| Compound | Case | Theory | Remark | q_Bader(H) [e] |
|---|---|---|---|---|
| one H substituting for O in amorphous In-Ga-Zn oxide (In:Ga:Zn = 3:1:1) | charge 0, with H bonded to Zn at 1.73 Å, In at 1.90 Å, and 2.74 Å from the nearest O | r2SCAN meta-GGA | a learned potential made the glass | -0.47 |
| an O vacancy holding one H in amorphous In-Ga oxide (In:Ga = 1:5) | charge 0, with H bonded to Ga at 1.72 Å, In at 1.84 Å, and 2.38 Å from the nearest O | r2SCAN meta-GGA | a learned potential made the glass | -0.43 |
| H_O in low-density a-InGaZnO4 (5.53 g/cm³) | charge 0, with H bonded to In at 1.97 Å, In at 1.98 Å, In at 2.39 Å, and 2.43 Å from the nearest O | r2SCAN meta-GGA | a learned potential made the glass | -0.50 |
| an O vacancy holding one H in amorphous In-Ga-Zn oxide (In:Ga:Zn = 2:3:1) | charge 0, with H bonded to Ga at 1.82 Å, In at 1.87 Å, and 2.50 Å from the nearest O | r2SCAN meta-GGA | a learned potential made the glass | -0.45 |
| V_O filled by one H in amorphous In-Zn-O, In:Zn = 1:2 | charge 0, with H bonded to Zn at 1.75 Å, Zn at 1.77 Å, and 2.44 Å from the nearest O | r2SCAN meta-GGA | a learned potential made the glass | -0.45 |